Relaxed structures from a DFT study of an ordered monolayer of the phosphonic acid C12H24F3O3P (R-PO(OH)2 → RPO3H* + H*, R = 12,12,12-trifluorododecyl, H* on a surface anion) on bare AlN(10-10)

They can include metastable forms, forms that only their symmetry keeps from distorting, and reference structures, such as a clean host or a free molecule. Many lattices were held, and may come from another functional. Learned potentials proposed many of the starting structures, and made any amorphous part.

A slab (24 Al, 24 C, 6 F, 48 H, 24 N, 6 O and 2 P atoms), relaxed in rev-vdW-DF2 with the first 24 atoms held:
134
Lattice="8.2133 4.3864 0 -2.3426 4.3864 0 0 0 48" pbc="T T F"
N 0.482 2.393 1
N 3.22 3.856 1
N 5.958 5.318 1
Al 1.306 0.851 1.201
Al 4.044 2.313 1.201
Al 6.782 3.775 1.201
Al -1.162 2.178 1.763
Al 1.576 3.64 1.763
N -2.057 3.853 1.84
Al 4.313 5.102 1.763
N 0.681 5.315 1.84
N 3.419 6.777 1.84
N -0.898 1.683 3.64
N 1.839 3.146 3.64
N 4.577 4.608 3.64
Al -0.01 0.019 3.68
Al 2.728 1.481 3.68
Al 5.466 2.944 3.68
Al 0.197 2.927 4.512
Al 2.935 4.389 4.512
N -0.699 4.605 4.535
Al 5.672 5.851 4.512
N 2.039 6.067 4.535
N 4.776 7.529 4.535
Al 1.372 0.745 6.348
N 0.468 2.414 6.326
Al 6.832 3.667 6.347
N 3.205 3.88 6.334
N 5.946 5.345 6.326
Al 4.102 2.203 6.355
Al -1.173 2.201 7.225
Al 1.556 3.665 7.224
N -2.069 3.878 7.244
Al 4.294 5.144 7.212
N 0.668 5.338 7.259
N 3.402 6.814 7.257
Al -0.006 0.025 9.028
N 1.763 3.059 9.011
N 4.662 4.647 9
N 7.313 6.065 9.033
Al 5.413 2.893 9.096
Al 0.482 5.852 9.1
H 2.23 3.816 9.542
H 3.755 4.694 9.504
N -0.688 4.559 9.909
Al 5.698 5.885 9.939
N 4.789 7.528 9.902
Al 0.163 2.891 9.971
N 2.034 6.107 9.988
H -0.85 4.887 10.876
H 4.617 7.835 10.874
O 0.356 2.235 11.636
O 5.954 5.414 11.628
Al 2.034 6.04 11.828
O 1.869 4.157 11.949
O 4.603 3.438 12.388
P 1.512 2.8 12.53
O 2.653 1.765 12.567
O 3.682 5.816 12.634
P 4.904 4.892 12.661
H -0.003 3.645 14.128
C 0.909 3.027 14.212
H 6.704 4.777 14.223
H 6.025 7.221 14.183
C 5.648 5.088 14.299
H 2.39 4.579 14.468
H 0.622 2.051 14.642
H 4.447 6.79 14.844
C 5.514 6.508 14.859
H 5.144 4.364 14.966
C 1.961 3.754 15.064
H 2.801 3.069 15.289
H 0.456 4.887 16.114
H -1.881 4.413 16.201
H -1.077 2.025 16.301
H 2.644 6.101 16.299
C 6.059 6.655 16.28
C 1.393 4.346 16.353
H 7.104 3.907 16.828
H 5.566 5.91 16.937
C 5.84 8.053 16.857
C 2.358 5.318 17.03
H 1.111 3.539 17.057
H 3.297 4.793 17.298
H 3.136 2.056 18.008
H 5.226 3.443 18.147
H 0.741 1.59 18.18
H -0.776 3.596 18.316
C -1.854 3.835 18.285
C 1.766 5.98 18.272
H 7.397 5.469 18.838
C 0.264 0.849 18.852
C 2.67 7.041 18.896
H 5.866 7.478 18.944
H 1.536 5.204 19.028
H 3.649 6.589 19.151
H 3.413 3.716 19.895
C 4.404 3.286 20.146
H 5.426 5.197 20.073
H 1.024 3.182 20.159
C 0.809 1.033 20.267
H -0.45 5.198 20.273
C 0.578 2.43 20.841
C 5.275 4.364 20.788
H 0.346 0.284 20.941
H 4.206 2.49 20.892
H -0.506 2.646 20.861
H 6.283 3.949 20.992
H 3.668 5.306 21.891
C 4.679 4.896 22.089
H 5.59 6.863 22.139
H 2.253 2.411 22.204
C 1.164 2.599 22.241
H 1.328 4.761 22.196
H 4.534 4.046 22.782
C 5.536 5.959 22.774
H 0.747 1.827 22.912
C 0.912 3.977 22.856
H -0.172 4.163 22.926
H 6.567 5.586 22.891
C 4.965 6.325 24.146
H 3.933 6.696 24.056
F 5.812 8.553 24.11
H 2.641 3.974 24.179
C 1.549 4.081 24.243
F 1.668 6.468 24.19
H 4.944 5.445 24.812
H 1.185 3.279 24.901
C 5.747 7.393 24.857
C 1.285 5.371 24.955
F -1.172 2.633 25.103
F -0.033 5.562 25.255
F 1.98 5.47 26.125
F 5.193 7.734 26.053

A slab (24 Al, 24 C, 6 F, 48 H, 24 N, 6 O and 2 P atoms), relaxed in rev-vdW-DF2 with the first 24 atoms held:
134
Lattice="8.2133 4.3864 0 -2.3426 4.3864 0 0 0 48" pbc="T T F"
N 0.482 2.393 1
N 3.22 3.856 1
N 5.958 5.318 1
Al 1.306 0.851 1.201
Al 4.044 2.313 1.201
Al 6.782 3.775 1.201
Al -1.162 2.178 1.763
Al 1.576 3.64 1.763
N -2.057 3.853 1.84
Al 4.313 5.102 1.763
N 0.681 5.315 1.84
N 3.419 6.777 1.84
N -0.898 1.683 3.64
N 1.839 3.146 3.64
N 4.577 4.608 3.64
Al -0.01 0.019 3.68
Al 2.728 1.481 3.68
Al 5.466 2.944 3.68
Al 0.197 2.927 4.512
Al 2.935 4.389 4.512
N -0.699 4.605 4.535
Al 5.672 5.851 4.512
N 2.039 6.067 4.535
N 4.776 7.529 4.535
Al 1.369 0.749 6.345
N 0.46 2.417 6.335
Al 6.836 3.661 6.346
N 3.201 3.878 6.327
N 5.952 5.342 6.33
Al 4.102 2.205 6.351
Al 1.55 3.678 7.212
N -2.066 3.88 7.237
Al 4.298 5.132 7.204
N 3.406 6.799 7.249
N 0.662 5.352 7.262
Al 7.034 6.584 7.252
N 1.758 3.102 9.007
Al 8.199 4.401 9.02
N 4.673 4.605 8.972
Al 2.799 1.502 9.095
N 7.314 6.059 9.089
Al 3.105 7.254 9.092
H 2.215 3.89 9.503
H 3.787 4.621 9.506
N -0.713 4.617 9.894
N 4.82 7.479 9.86
Al 0.15 2.95 9.96
Al 5.675 5.818 9.987
N 2.026 6.102 9.988
H -0.906 4.866 10.88
H 4.862 7.774 10.865
O 0.461 2.775 11.696
O 5.589 5.255 11.654
Al 1.993 6.112 11.799
O 2.26 4.454 12.447
O 2.697 1.971 12.477
O 5.31 8.405 12.505
O 5.334 2.93 12.624
P 1.633 3.063 12.666
P 6.179 4.25 12.709
H 3.882 5.726 14.089
H -0.892 3.918 14.155
C 1.008 2.877 14.336
C 5.881 4.958 14.341
H 6.364 5.952 14.317
H 0.583 1.857 14.361
C -0.012 3.909 14.826
H 3.944 4.095 14.772
H 0.436 4.917 14.776
C 4.43 5.088 14.797
H 1.897 2.868 14.994
H 6.456 4.326 15.044
H 2.369 6.576 15.935
H 0.022 0.27 16.203
C 4.32 5.681 16.201
H 4.859 6.649 16.232
H -0.882 2.585 16.302
C -0.44 3.597 16.265
H 2.327 4.937 16.602
C 2.877 5.898 16.65
H 1.36 1.224 16.85
H 0.46 3.551 16.912
C -1.429 4.599 16.856
H 4.836 5.021 16.928
H 3.165 2.997 17.843
H 5.672 3.04 18.113
C 2.774 6.469 18.063
H 6.782 5.272 18.193
C -1.873 4.249 18.278
H 5.911 7.616 18.288
C 3.682 2.304 18.538
H 0.784 5.734 18.485
H -0.118 1.867 18.843
H 3.287 5.784 18.769
H -0.985 4.204 18.942
C 7.668 5.233 18.857
H 1.632 3.739 19.786
C 3.605 2.857 19.959
H 4.15 3.82 20.007
H 5.314 5.919 20.171
H 6.788 3.867 20.285
C 7.214 4.888 20.276
H 1.638 2.09 20.432
C 2.178 3.056 20.468
H 1.8 6.558 20.645
C 6.19 5.868 20.848
H -0.118 0.463 20.948
H 6.62 6.887 20.857
H 0.14 4.451 21.792
C 2.135 3.607 21.891
H 2.659 4.583 21.919
H 5.275 4.483 22.231
H 3.842 6.563 22.234
C 5.731 5.49 22.255
H 0.204 2.799 22.439
C 0.721 3.773 22.445
H 2.709 2.936 22.557
H 6.612 5.407 22.917
C 4.742 6.48 22.873
H 5.194 7.484 22.91
F 0.841 0.733 23.71
C 0.753 4.336 23.867
H 1.187 5.347 23.876
F 4.641 2.9 24.299
H 3.806 5.078 24.255
C 4.34 6.039 24.282
H 1.368 3.701 24.529
C -0.603 4.437 24.508
F -1.157 3.208 24.745
H 5.23 5.893 24.911
C 3.458 7.005 25.012
F 6.404 3.822 25.247
F -0.568 5.098 25.699
F 3.047 6.522 26.219

A slab (24 Al, 24 C, 6 F, 48 H, 24 N, 6 O and 2 P atoms), relaxed in rev-vdW-DF2 with the first 24 atoms held:
134
Lattice="-7.8182 1.4622 0 -0.3952 -5.8486 0 0 0 48" pbc="T T F"
N -2.651 -4.917 1
N -7.731 -1.993 1
N -4.993 -0.531 1
Al -6.907 -3.536 1.201
Al -4.17 -2.074 1.201
Al -1.432 -0.612 1.201
Al -1.557 -3.671 1.763
N -5.19 -3.458 1.84
N -2.452 -1.996 1.84
Al -6.638 -0.746 1.763
Al -3.9 0.716 1.763
N -7.532 0.928 1.84
N -1.293 -4.165 3.64
N -6.374 -1.241 3.64
N -3.636 0.221 3.64
Al -0.405 -5.829 3.68
Al -5.485 -2.905 3.68
Al -2.747 -1.443 3.68
Al -2.936 -4.384 4.512
N -6.57 -4.168 4.535
Al -0.198 -2.921 4.512
N -3.832 -2.706 4.535
N -1.094 -1.244 4.535
Al -5.279 0.003 4.512
N -2.663 -4.889 6.342
Al -6.855 -3.643 6.34
Al -4.11 -2.182 6.34
N -7.747 -1.967 6.33
Al -1.373 -0.717 6.343
N -5.006 -0.507 6.332
Al -4.31 -5.113 7.243
Al -1.563 -3.645 7.25
N -5.204 -3.437 7.226
N -2.464 -1.966 7.244
Al -6.654 -0.719 7.231
N -7.551 0.961 7.256
Al -5.493 -2.902 9.01
Al -2.742 -1.425 9.038
N -6.38 -1.242 9.021
Al -0.413 -5.827 9.064
N -1.282 -4.156 9.071
N -3.641 0.228 9.067
N -3.83 -2.696 9.838
Al -2.949 -4.349 9.933
N -6.557 -4.192 9.872
N -1.091 -1.261 9.909
Al -8 -1.445 9.969
Al -5.292 -0.012 9.957
H -4.024 -2.525 10.848
H -6.552 -3.892 10.871
H -1.321 -1.084 10.927
O -2.764 -4.55 11.645
O -7.562 -1.736 11.685
O -5.343 -0.502 11.664
O -5.415 -3.018 12.177
P -6.103 -1.695 12.352
O -2.032 -1.052 12.575
H -0.669 -4.173 12.768
P -2.446 -5.434 12.887
O -1.025 -4.883 13.375
H -4.6 -4.982 13.727
H -0.284 -1.615 14.086
C -6.305 -1.347 14.1
H -6.618 0.799 14.1
C -3.604 -5.02 14.201
H -3.408 -2.862 14.276
H -6.776 -2.262 14.506
H -5.273 -1.327 14.494
C -7.089 -0.108 14.519
H -3.194 -0.034 14.893
C -3.315 -3.722 14.963
H -2.269 -3.725 15.32
H -5.307 -3.555 15.807
C -7.172 -0.002 16.043
H -7.948 -3.719 16.115
C -4.257 -3.577 16.159
H -1.193 -0.328 16.162
H -4.064 -1.432 16.412
H -7.626 -0.931 16.446
C -0.155 -0.263 16.544
H -6.148 0.045 16.465
H -4.173 -4.485 16.792
C -3.983 -2.35 17.026
H -2.937 -2.38 17.391
H -5.982 -2.229 17.84
C -0.177 -0.161 18.069
H -2.388 -4.84 18.239
H -0.904 -3.874 18.182
C -4.939 -2.246 18.213
H -7.349 -4.508 18.445
H -0.618 -1.088 18.49
H -4.784 -0.104 18.477
C -1.343 -4.801 18.602
H -4.854 -3.163 18.83
C -4.702 -1.021 19.093
H -3.663 -1.037 19.481
H -6.718 -0.911 19.868
C -1.337 -4.72 20.129
H -3.122 -3.509 20.347
H -1.614 -2.577 20.3
C -5.682 -0.932 20.262
H -8.107 -3.248 20.488
H -1.398 0.206 20.541
H -5.922 -4.64 20.56
C -2.072 -3.505 20.699
H -5.608 -1.855 20.871
C -5.457 0.281 21.163
H -4.424 0.252 21.565
H -7.477 0.429 21.927
C -2.045 -3.473 22.227
C -6.446 0.345 22.325
H -3.825 -2.263 22.495
H -2.313 -1.336 22.459
H -2.499 -4.405 22.615
H -0.994 -3.472 22.574
H -6.691 -3.382 22.756
C -2.773 -2.271 22.833
H -6.406 -0.606 22.886
C -6.566 -4.346 23.284
H -5.516 -4.394 23.622
H -0.732 -5.775 24.195
C -2.724 -2.293 24.364
C -7.494 -4.397 24.499
F -2.781 0.092 24.604
H -1.684 -2.327 24.725
F -4.697 -0.978 24.671
H -3.236 -3.184 24.764
F -7.387 -2.047 24.938
C -3.372 -1.096 25.004
H -6.978 0.496 25.036
C -7.238 -3.304 25.499
F -5.972 -3.347 26.012
F -3.3 -1.125 26.36
F -8.102 -3.356 26.552

A slab (16 Al, 12 C, 3 F, 24 H, 16 N, 3 O and 1 P atoms), relaxed in rev-vdW-DF2 with the first 16 atoms held:
75
Lattice="5.4756 2.9243 0 -2.3426 4.3864 0 0 0 48" pbc="T T F"
N 0.482 2.393 1
N 3.22 3.856 1
Al 1.306 0.851 1.201
Al 4.044 2.313 1.201
Al -1.162 2.178 1.763
Al 1.576 3.64 1.763
N -2.057 3.853 1.84
N 0.681 5.315 1.84
N -0.898 1.683 3.64
N 1.839 3.146 3.64
Al -0.01 0.019 3.68
Al 2.728 1.481 3.68
Al 0.197 2.927 4.512
Al 2.935 4.389 4.512
N -0.699 4.605 4.535
N 2.039 6.067 4.535
Al 1.358 0.741 6.343
Al 4.107 2.209 6.343
N 0.46 2.414 6.332
N 3.216 3.886 6.332
Al 1.565 3.662 7.216
N 0.669 5.339 7.225
Al -1.174 2.202 7.261
N -2.073 3.884 7.269
Al 2.728 1.485 9.012
N 1.843 3.144 8.999
Al -0.014 0.03 9.076
N -0.902 1.692 9.092
N -0.684 4.596 9.891
N 2.042 6.047 9.892
Al 0.223 2.943 9.952
Al 2.912 4.375 9.956
H -0.691 4.903 10.888
H 1.792 6.236 10.887
O 0.646 2.668 11.634
O 2.927 3.848 11.633
P 2.039 2.767 12.379
O 0.39 5.817 12.376
H 1.557 4.536 13.836
C 1.702 3.456 14.003
H -0.414 3.024 14.095
H 0.498 0.749 14.228
H 2.622 3.307 14.595
C 0.483 2.869 14.721
C 0.582 1.396 15.122
H 1.58 1.19 15.555
H 0.321 3.471 15.634
H 2.366 6.264 15.649
H 3.993 4.306 15.742
C -0.505 1.051 16.138
C 2.533 6.894 16.547
H -0.341 1.662 17.048
H 3.496 6.563 16.98
H 2.784 2.56 17.094
H 1.226 4.528 17.238
C 3.75 2.275 17.555
C 1.309 5.234 18.087
H 3.883 2.968 18.411
H 1.531 0.911 18.508
H 2.248 4.968 18.609
H -0.143 2.909 18.753
C 0.127 5.036 19.036
C 0.02 3.617 19.589
H 0.215 5.749 19.878
H 0.98 3.33 20.055
H 3.407 6.665 20.154
H 4.093 4.242 20.325
C -1.103 3.461 20.613
C 4.284 4.955 21.146
H -0.931 4.155 21.454
H -0.246 1.733 21.629
F 1.955 5.111 21.671
C 3.191 4.756 22.163
F 3.088 3.447 22.549
F 3.385 5.495 23.293
